Calculated properties

Calculations on AuN2Se (#2) with r2SCAN+rVV10 yield a hole mass (harmonic mean over directions) of 1.802 m_e.
Calculations on neutral Li_Rh in Li2CuRhO4 (#10) (32-atom host supercell, chemical potentials taken from the elemental phases) with r2SCAN+D3(BJ) yield a formation energy of -0.84 eV.
Calculations on Ag3Zn3In (0001) (#176) (d_slab = 7.0 Å) with r2SCAN yield a work function of 4.45 eV.
Calculations on Pd2TeSe6 (0001) (#162) (d_slab = 9.7 Å) with r2SCAN yield a density of states within about 0.2 eV of the Fermi level of 0.282 states/eV per atom.
With WC, we obtain for the (11-20) surface of Sr2MgZn (R3m) (4.7 Å film) a work function of 1.62 eV.
With PBEsol, we obtain for neutral V_Pt in PtSeTe (#11) (cell size N_atoms = 24) a mean outward shift of the defect site's first shell of neighbours of 0.053 Å and a largest shift of a host atom of 0.274 Å.
Calculations on the (100) surface of CaY2O2 (I4/mmm) (3.9 Å film) with HSE06 (remark: doubtful: it includes the strain energy of another functional's geometry) yield a surface energy of 0.73 J/m2.
Calculations on a two-dimensional (2D) nanosheet of SnGeBi4Se8 (#8) (2 monolayers) with HSEsol yield a calculated band gap of 0.00 eV.
With HSE06, we obtain for In_Sn (3-fold site) in Sn2Ge2STe3 (#160) (1 out of 8) a calculated widest gap near the Fermi level of 0.472 eV and a calculated gap between filled and empty levels of 0.000 eV.
Calculations on Rb2LiMnH6 (#164) with MACE-MPA-0 (machine-learned potential) yield a volume of 14.1 Å³/atom.
With mBEEF, we obtain for a (100) slab of CoSn2 (thickness ~13 Å, Zr replacing the outermost Sn atoms) a density of states within about 0.2 eV of the Fermi level of 0.653 states/eV per atom.
Calculations on Sc6As3PS2 (P-1) with HSE06 yield a density of states within about 0.4 eV of the Fermi level of 0.246 states/eV per atom.
With EV93, we obtain for SrBiO3 (R3) a mean electron effective mass of 2.43 m_e.
Calculations on the (100) surface of Sc5SbSe5 (C2/m) (11.5 Å film) with r2SCAN yield a surface energy of 1.31 J/m2.
Calculations on neutral V_K (next to 3 As, 3 K and 3 Rb) in RbK5As2 (#156) (24-atom host supercell, chemical potentials taken from the elemental phases) with r2SCAN yield a formation energy of 1.21 eV.
With TASK, we obtain for a neutral As-on-Sb antisite (site 2 of 5) in Ga5Al2As2Sb5 (P1) (28-atom cell) a calculated widest gap near the Fermi level of 0.845 eV and a calculated gap between filled and empty levels of 0.845 eV.
Calculations on CoPt3 (110) (#123) (d_slab = 5.8 Å) with r2SCAN yield a surface energy of 2.14 J/m2.
With LDA, we obtain for Te_I in PbBrI (#166) (1 out of 8) (remark: doubtful: the moment doesn't fit the electron count, so bands are partly filled on this k-mesh) a net spin moment of the cell of 0.788 μB and a largest spin moment on one atom of 0.177 μB.
With r2SCAN, we obtain for La_Ca in Ca2NbNi3As4 (#21) (1 out of 6) a substitution energy of -0.71 eV.
Calculations on In_Ge in W3Mo2Ge2Si8 (#12) (1 out of 6) with r2SCAN yield a lattice constant a of 7.936 Å, a lattice constant b of 4.581 Å, a lattice constant c of 12.11 Å, a mean distance from the doped site to its 10 nearest neighbours of 2.706 Å and a change in volume per atom of 1.094 %.
With r2SCAN, we obtain for Sb_Se (site 2 of 2) in NbSe2 (#8) (1 out of 24) (remark: doubtful: it includes the strain energy of another functional's geometry) a substitution energy of 1.92 eV.
Calculations on Cu_Co in Ir7Co (#225) (1 out of 4) with PBEsol yield a substitution energy of 0.26 eV.
Calculations on Mg2PbCu2In2 (C2/m) with BEEF-vdW (remark: doubtful: it includes the strain energy of another functional's geometry) yield an energy of mixing from Mg3Cu2In2 and Pb3Cu2In2 in the Cmmm structure of -5.013 meV/atom.
Calculations on I_Se in PtSSe (#166) (1 out of 8) with HSE06+D3(BJ) yield a calculated widest gap near the Fermi level of 0.288 eV and a calculated gap between filled and empty levels of 0.000 eV.